compound	system	theory	remark	total electron ionization cross section at 12 eV [Å²]	total electron ionization cross section at 15 eV [Å²]	total electron ionization cross section at 20 eV [Å²]	total electron ionization cross section at 30 eV [Å²]	total electron ionization cross section at 50 eV [Å²]	total electron ionization cross section at 70 eV [Å²]
gaseous RhF2	name: rhodium difluoride	binary-encounter-Bethe (BEB) theory on Hartree-Fock orbitals with an ωB97M-V threshold	not checked against measurements; Hartree-Fock's electronic state may differ from DFT's	0.0280	0.199	1.13	3.08	5.05	5.85
gaseous IrOCl2	name: dichlorooxoiridium	binary-encounter-Bethe (BEB) theory on Hartree-Fock orbitals with an ωB97M-V threshold	not checked against measurements; its ionization threshold is unsure; Hartree-Fock's electronic state may differ from DFT's	0.117	0.954	3.41	7.14	10.4	11.3
gaseous SiMe(OMe)3	name: trimethoxy(methyl)silane	binary-encounter-Bethe (BEB) theory on Hartree-Fock orbitals with an ωB97M-V threshold	not checked against measurements	0.169	1.22	4.58	10.5	16.0	17.6
gaseous BCl2(NH2)	name: aminodichloroborane	binary-encounter-Bethe (BEB) theory on Hartree-Fock orbitals with an ωB97M-V threshold	not checked against measurements	0.100	1.08	3.35	6.67	9.48	10.1
gaseous Si2H5Cl	name: chlorodisilane	binary-encounter-Bethe (BEB) theory on Hartree-Fock orbitals with an ωB97M-V threshold	not checked against measurements	0.269	1.51	4.44	8.36	11.0	11.2
gaseous TeO2Cl2	name: dichlorodioxotellurium	binary-encounter-Bethe (BEB) theory on Hartree-Fock orbitals with an ωB97M-V threshold	not checked against measurements	0.0550	0.823	3.34	7.22	10.7	11.7
gaseous WO2F	name: fluorodioxotungsten	binary-encounter-Bethe (BEB) theory on Hartree-Fock orbitals with an ωB97M-V threshold	not checked against measurements; Hartree-Fock's electronic state may differ from DFT's	0.0851	0.363	1.53	3.79	6.00	6.85
gaseous MePO3H2	name: methylphosphonic acid	binary-encounter-Bethe (BEB) theory on Hartree-Fock orbitals with an ωB97M-V threshold	not checked against measurements	0.0751	0.470	2.11	5.30	8.47	9.54
gaseous InCl2(OtBu)	name: (tert-butoxo)dichloroindium	binary-encounter-Bethe (BEB) theory on Hartree-Fock orbitals with an ωB97M-V threshold	not checked against measurements	0.214	1.84	6.44	13.2	19.2	20.8
gaseous IrCl3Br	name: bromotrichloroiridium	binary-encounter-Bethe (BEB) theory on Hartree-Fock orbitals with an ωB97M-V threshold	not checked against measurements; Hartree-Fock's electronic state may differ from DFT's; a ground state's spin is unsure	0.144	1.75	5.71	11.2	15.7	16.5
gaseous WO2H(OiPr)	name: hydrido(isopropoxo)dioxotungsten	binary-encounter-Bethe (BEB) theory on Hartree-Fock orbitals with an ωB97M-V threshold	not checked against measurements; Hartree-Fock's electronic state may differ from DFT's	0.0694	0.659	3.60	8.63	13.4	14.9
gaseous GaH2Br	name: bromodihydridogallium	binary-encounter-Bethe (BEB) theory on Hartree-Fock orbitals with an ωB97M-V threshold	not checked against measurements	0.324	1.63	3.65	6.04	7.66	7.82
gaseous Nb(O)Me3	name: trimethyloxoniobium	binary-encounter-Bethe (BEB) theory on Hartree-Fock orbitals with an ωB97M-V threshold	not checked against measurements; Hartree-Fock's electronic state may differ from DFT's	0.457	1.65	5.10	9.81	13.7	14.6
gaseous IrH2F2	name: difluorodihydridoiridium	binary-encounter-Bethe (BEB) theory on Hartree-Fock orbitals with an ωB97M-V threshold	not checked against measurements; Hartree-Fock's electronic state may differ from DFT's	0.0582	0.285	1.53	4.02	6.37	7.22
gaseous GeF4(OMe2)	name: (dimethyl ether)tetrafluorogermanium	binary-encounter-Bethe (BEB) theory on Hartree-Fock orbitals with an ωB97M-V threshold	not checked against measurements	0.0175	0.221	1.58	5.60	9.98	11.7
gaseous LaCl3(NH3)	name: amminetrichlorolanthanum	binary-encounter-Bethe (BEB) theory on Hartree-Fock orbitals with an ωB97M-V threshold	not checked against measurements; Hartree-Fock's electronic state may differ from DFT's	0.478	3.25	7.45	12.7	16.9	17.6